Mg3Zn2O5 (space group No. 71), (010) facet, d_slab = 4.3 Å by PBE => CBM depth below vacuum 2.94 eV
CdSnCl6, neutral Cl_Sn in a sheet, 32-site supercell by PBE => CBM depth below vacuum 7.36 eV
MgZnSSe (space group No. 156), (11-20) facet, d_slab = 8.1 Å by LDA => CBM depth below vacuum 3.97 eV
beta-Ge3N4 (space group P63/m), (0001) surface, 7.7 Å film by LDA => CBM depth below vacuum 5.37 eV
diantimony trisulfide (space group No. 166), isolated sheet, 1-layer by optB88-vdW => CBM depth below vacuum 5.27 eV
SnZnSe2 (space group R3m), sheet, 2 layers by rev-vdW-DF2 (remark: doubtful) => CBM depth below vacuum 5.77 eV
digallium trisulfide (space group No. 148), (11-20) facet, d_slab = 12.4 Å by PBE (remark: doubtful: the cells may differ in a second way, such as a distortion that only some of them made, so their differences needn't come from the stated change) => CBM depth below vacuum 4.72 eV
GaAlAsSb (space group No. 160), (11-20) facet, d_slab = 4.2 Å by HSE06@PBE => CBM depth below vacuum 3.47 eV